AlB2-type ScB$_{2}$(11$\bar{2}$1) surface was studied in PBE, where its specific surface energy equals 2.85 J/m^2.

Ce$_{2}$Os(001) surface (I4/mmm) was studied in PBE, where its specific surface energy equals 0.83 J/m^2.

LiPtAl$_{2}$(111) surface (Fm$\bar{3}$m) (another cut) was studied in r²SCAN, where its specific surface energy equals 1.28 J/m^2.

Within r²SCAN, KLaSnO$_{4}$(001) surface (P$\bar{4}$2$_{1}$m) is found to have a specific surface energy of 0.28 J/m^2.